Computed values

[RPBE ΔSCF on r²SCAN+rVV10 geometries] clean RuAl(110) slab, Ru atom (bonded to 6 C, and to 2 Al and 2 Ru of the surface) of intact adsorbed (2,4-dimethylpentadienyl)(ethylcyclopentadienyl)ruthenium, θ = 1.00 nm⁻² (remark: not checked against measurements; partly dissociated, with a bond stretched by over 18%; less sure for a transition metal in a compound): core-level Ru 3d5/2 binding-energy shift (relative to Ru bonded to 10 C in gaseous Ru(EtCp)(dmpd), after adding the adsorbate-free surface's work function) = -1.35 eV